First-principles data

Compound & Symmetry & System & Method & Remark & Result \\
\hline
the reaction AlH2* + NiCl2* → AlH2Cl* + NiCl* on Al/Ni-terminated NiAl(110) & - & - & rev-vdW-DF2 & this method puts whole depositions too far uphill & reaction energy (each species adsorbed separately) -0.34 eV \\
amorphous mixed oxide of indium, gallium and zinc in the atomic proportions 2:2:1 & - & Ga atom (bonded to 4 O; 3.94 Å from the defect) at interstitial H (charge -1; as a hydroxyl; nearest metals Zn at 2.5 Å, In at 2.6 Å, In at 2.6 Å, Zn at 2.9 Å and Ga at 3.0 Å) & HSE06 on r²SCAN geometries & such values missed their lab check; a learned potential made the glass; metals trap two of the electrons, and in HSE06 such forms are almost never as stable as charge +1; includes a lasting rearrangement of the glass & quadrupole coupling C_Q of ⁷¹Ga -18.5 MHz \\
3C-SiC & F4̄3m & Pd-on-C substitution (PdC), charge state +2, free-carrier scattering neglected & r²SCAN + T-matrix and Boltzmann transport & this method missed its lab check on dopants that give free carriers; the defect's scattering is probably a little low; may not be converged in the phonon mesh & lattice thermal conductivity at 300 K (1e17 defects/cm³) 503 W/(m K); lattice thermal conductivity at 300 K (1e18 defects/cm³) 491 W/(m K); lattice thermal conductivity at 300 K (1e19 defects/cm³) 415 W/(m K); lattice thermal conductivity at 300 K (1e20 defects/cm³) 201 W/(m K) \\
tetragonal PbTiO₃ & P4mm & Ru-on-Pb substitution (RuPb) & hybrid DFT (HSE06) & - & zero phonon line (electron capture at charge +1) 1.59 eV; relaxation energy (electron capture at charge +1) 0.96 eV; mean phonon energy (electron capture at charge +1) 71 meV; lower bound on the Huang Rhys factor (electron capture at charge +1) 13.5; classical barrier to nonradiative capture (electron capture at charge +1) 0.10 eV \\
SiN(CH₃)₂ on Si-terminated NiSi₂(111) & - & - & rev-vdW-DF2 & this method missed its lab check & formation energy (against CH4(g), NH3(g), SiH4(g) and H2(g)) 0.84 eV \\
adatom-bearing Co(0001) & - & reaction Co(Me2amd)2* → Co(Me2amd)2(g) (Me2amd = N,N'-dimethylacetamidinate) at the added Co atom (originally bonded to 3 Co), 1.31 nm² slab cell & rev-vdW-DF2//r²SCAN+rVV10 & not checked against measurements; a state may be metastable; another spin state is close in energy & desorption energy of the etch product 3.71 eV \\
single gas-phase pair of neutral Ne and Sr atoms & - & lowest electronic state found, unrestricted calculation & scalar-relativistic Hartree-Fock & unlike r2SCAN's & net number of unpaired spins (0.3 Å apart) 2; net number of unpaired spins (0.35 Å apart) 2; net number of unpaired spins (0.4 Å apart) 2; net number of unpaired spins (0.45 Å apart) 2; net number of unpaired spins (0.5 Å apart) 2; net number of unpaired spins (0.6 Å apart) 2 \\
the reaction CH2OH* → CHOH* + H* on Ru(10-11) & - & - & optB88-vdW//rev-vdW-DF2 & the same calculation in rev-vdW-DF2 missed its lab check & activation barrier from the adsorbed reactant 0.38 eV \\